{"formula": "polar o-phase (Pca21) HfO₂ (110) film with 8 layers of metal ions and vacuum on both sides", "case": "unpassivated film, in-plane lattice biaxially strained by +1.5%, c is the polar axis", "xc": "HSE06 on r2SCAN+rVV10 geometries", "remark": "not checked against measurements", "surface energy γ (mean of both faces, relative to the equally strained crystal) [J m-2]": 1.6, "total energy referenced to the zero-strain bulk monoclinic phase (space group P21/c) [meV per cation]": 555.1, "energy of the equally strained parent crystal relative to the unstrained bulk monoclinic (P21/c) phase [meV per cation]": 89.6, "absolute difference in E_vac between the top and bottom surfaces [eV]": 0.00}
{"formula": "a free-standing (010) film of 6 cation layers cut from monoclinic (P21/c) Hf0.5Zr0.5O2", "case": "Hf and Zr in alternate planes, with 3 H2O taken up on each face per 27 Å² cell", "xc": "one-shot HSE06 on r2SCAN+rVV10 orbitals and geometries", "remark": "the same calculation in r2SCAN+rVV10 missed its lab check", "surface energy γ (mean of both faces, relative to the crystal and free H2O at 0 K) [J m-2]": -0.4, "average adsorption energy E_ads per H₂O molecule, referenced to the clean slab (negative if favourable) [eV]": -0.967}
{"formula": "substrate-free ZrO₂ film 3 cation layers thick, cut parallel to the (101) plane of the monoclinic P21/c crystal", "case": "pristine surface", "xc": "r2SCAN+rVV10", "remark": "not checked against measurements; it may have no barrier to the lower form; only metastable", "surface energy γ (mean of both faces) [J m-2]": 2.1, "relative energy ΔE referenced to monoclinic P21/c bulk [meV per cation]": 1843.7, "energy relative to the most stable structure found for this film [meV per cation]": 413, "absolute difference in E_vac between the top and bottom surfaces [eV]": 0.01}
{"formula": "Al₂Cu", "sg": "I4/mcm", "case": "(112) facet, outer planes as cut: Al/Al/Al2Cu2/Al at depths of 0.0/0.8/1.4/2.1 Å, axes: 6.0 × 6.0 × 4.9 Å", "xc": "rev-vdW-DF2", "remark": "not checked against measurements", "surface energy γ (at mid-range chemical potentials) [J m-2]": 1.2, "surface energy γ (Al-poor limit) [J m-2]": 1.2, "surface energy γ (Al-rich limit) [J m-2]": 1.2}